Calculated properties

Within r²SCAN, monoclinic Nd₂Ta₂O₇Cl₂ (C2/m) is found to have a frequency of the strongest IR mode of 219 1/cm, an integrated molar absorption coefficient of the strongest IR band of 3128 km/mol, a sum of infrared (IR) band intensities of 16123 km/mol and a largest ω_LO among the polar modes of 907 1/cm. tetragonal calcium lanthanum sulfide (I-42d) was studied in r²SCAN, where its frequency of the strongest IR mode equals 196 1/cm, its integrated molar absorption coefficient of the strongest IR band equals 762 km/mol, its sum of infrared (IR) band intensities equals 3938 km/mol and its largest ω_LO among the polar modes equals 314 1/cm.